DFT results

hybrid DFT (HSE06) run on rhombohedral LaAlO3 (R-3c), Co on Al's site, in its lowest form at each charge (remark: rough, as the host's stress is far from linear; a doubtful electronic state; not checked against measurements) finished: linear pressure coefficient of ε(+1/0) − E_VBM = 3 meV/GPa, shift per unit pressure of the (+1/0) trap depth measured from the conduction band edge, E_C − E_T = -12 meV/GPa